Simulation summary

Cl₂/porous graphene (one molecule, free-standing sheet, fused two-ring C10 unit removed, 8 rim atoms with one H each), dissociated | r²SCAN+rVV10 (remark: Cl comes free of the sheet; one such state, which may not be the lowest) | Bader charge of the molecule's atoms together -1.06 e | closest Cl(molecule)···C(sheet) contact 1.85 Å | total magnetization 0.00 Bohr magnetons